- La5MgRe3O16 in P-1: r2SCAN shifted to the HSE06 gap refractive index at 589 nm for light polarized at 52° to b 2.01, index of refraction at 589 nm for light polarized 30° from the c-axis 2.83, principal refractive index at 589 nm (39° from a) 2.89
- Ti2ON2 in P1: r2SCAN shifted to the HSE06 gap principal refractive index at 589 nm (55° from a) 3.26, refractive index at 589 nm normal to the ac plane 3.31, index of refraction at 589 nm for light polarized 35° from the c-axis 3.34
- LiWF5 in C2/c: r2SCAN+U shifted to the HSE06 gap refractive index n in the crystallographic c direction at λ = 589 nm 1.53, refractive index along the b axis at 589 nm 1.55, index of refraction for 589 nm light polarized perpendicular to the bc-plane 1.56
- Zr3BiTe in P2_1/m: r2SCAN+rVV10 stiffness matrix element C11 156 GPa, stiffness matrix element C12 75.8 GPa, stiffness matrix element C13 40.7 GPa, stiffness matrix element C22 133 GPa, stiffness matrix element C23 52.1 GPa, stiffness matrix element C33 115 GPa
- LaNi6Al6 in Immm: r2SCAN meta-GGA Re ε_r at 633 nm wavelength -4.4, imaginary part of the dielectric constant at a wavelength of 633 nm 17
- KTlPbSe2 in C2/m: r2SCAN+rVV10 shifted to the HSE06 gap calculated onset–gap separation (E_onset − E_gap) 0.21 eV, direct optical absorption onset E_onset at 10 μm⁻¹ 2.25 eV, 589 nm absorption coefficient due to k-conserving transitions 4.5 per μm, ideal solar cell efficiency for a 0.5 μm thick absorber with direct absorption only 26.1 %
- Cu2MnSiS4 in I-42m: HSE06 hybrid DFT calculated E_g^dir 2.86 eV
- cobalt niobate in P4_2/mnm: r2SCAN+U first-neighbor distance r(Nb–O) 1.97 Å, first-neighbor distance r(Co–O) 2.09 Å
- SrHfZrIr2 in I-4m2: r2SCAN meta-GGA Im ε_inter at ħω = 0.5 eV 46, Im ε_inter at ħω = 0.75 eV 29, Im ε_inter at ħω = 1 eV 18, Im ε_inter at ħω = 1.25 eV 14, Im ε_inter at ħω = 1.5 eV 13, Im ε_inter at ħω = 2 eV 14
- Y2Ir3Ga in P6_3/mmc: r2SCAN meta-GGA first-neighbor distance r(Ir–Ga) 2.59 Å, first-neighbor distance r(Y–Ir) 2.97 Å
- Ca3Ag4Ga2 in C2/m: r2SCAN meta-GGA unscreened plasma frequency 3.44 eV, √⟨v_F²⟩ 4.82 ×10⁵ m/s, resistivity–mean free path product (ρλ) 22.4 ×10⁻¹⁶ Ω m², minimum unscreened plasma frequency 2.57 eV, ω_p,max 4.26 eV, product of resistivity and electron mean free path along the most favourable axis 14.6 ×10⁻¹⁶ Ω m²
- Cr2NiIr2 in C2/m: r2SCAN meta-GGA Im ε_inter at ħω = 3 eV 22, Im ε_inter at ħω = 5 eV 8.1